* Sr$_{3}$Rh$_{8}$B$_{6}$ in No. 69: r2SCAN meta-GGA ε$_{2}$^inter(3 eV) 11, ε$_{2}$^inter(5 eV) 7.0
* K$_{2}$CoSiO$_{4}$ in No. 29: HSE06 hybrid DFT theoretical E$_{g}$^dir 4.42 eV
* Y$_{4}$CAsS$_{2}$ in No. 139: r2SCAN meta-GGA volume per atom 21.0 Å³/atom
* Cs$_{2}$PoO$_{3}$ in No. 147: r²SCAN+rVV10 average QTAIM atomic volume of Cs 35.0 Å³, average QTAIM atomic volume of Po 27.5 Å³, average QTAIM atomic volume of O 19.2 Å³
* tetragonal TlInTe2 in I4/mcm: r²SCAN+rVV10 Tl 6s electron count per atom (filled states) 1.9, thallium 6s band centre (filled states only, valence band top at zero) -4.96 eV, Tl 6p electron count per atom (filled states) 1.1, In 5s electron count per atom (filled states) 1.1, indium 5s band centre (filled states only, valence band top at zero) -5.87 eV, In 5p electron count per atom (filled states) 1.7
* Th3P4-type Nd$_{3}$Se$_{4}$: r²SCAN+rVV10 EFG V$_{zz}$ (Se) 3.20 ×10²¹ V/m², quadrupole asymmetry parameter for selenium 0.00
* Ba$_{2}$Sr$_{3}$Al$_{5}$Sn in No. 187: r2SCAN meta-GGA ε$_{2}$^inter(3 eV) 13, ε$_{2}$^inter(5 eV) 4.8
* Dy$_{3}$(SeO$_{3}$)$_{4}$F in No. 186: HSE06 hybrid DFT (remark: 4f levels left out) theoretical E$_{g}$^dir 5.49 eV
* Cs$_{2}$GeCl$_{4}$ in No. 139: r²SCAN+rVV10 mean atoms-in-molecules (AIM) charge on Cs 0.87 e, mean atoms-in-molecules (AIM) charge on Ge 1.17 e, mean atoms-in-molecules (AIM) charge on Cl -0.73 e
* Tm$_{10}$Mn$_{13}$C$_{18}$ in No. 217: r2SCAN meta-GGA Tm 5d electron count per atom (filled states) 2.0, Mn 3d electron count per atom (filled states) 5.7, barycentre of the filled part of the Mn 3d band referenced to the Fermi energy -2.92 eV, C 2p electron count per atom (filled states) 3.3, barycentre of the filled part of the C 2p band referenced to the Fermi energy -3.99 eV
* SrAg$_{2}$GaSn in No. 107: r2SCAN meta-GGA heat of formation -0.36 eV/atom
* Ti$_{3}$Ir$_{2}$Zn in No. 123: r2SCAN meta-GGA average QTAIM atomic volume of Ti 9.7 Å³, average QTAIM atomic volume of Ir 21.8 Å³, average QTAIM atomic volume of Zn 17.3 Å³